We ran r²SCAN on CoNi2Al4 (#12) and found that its volume is 13 Å³/atom.
We ran rigid-ion Morse (force field) on SrMg3ZnO5 (#8) and found that its volume is 11 Å³/atom.